At the HSE06 hybrid DFT level, an O vacancy holding one H in amorphous InGaZnO4 (remark: a learned potential made the glass; not checked against measurements; the RPA puts such levels lower in energy; leaves out sites that trap nothing; some of its traps are shallow in r2SCAN, and may ionise in a larger cell) shows a standard deviation of the ε(+1/-1) transition level across defect sites of 0.25 eV and a σ of ε(+1/-1) over sites, after any downhill hop at each charge of 0.25 eV.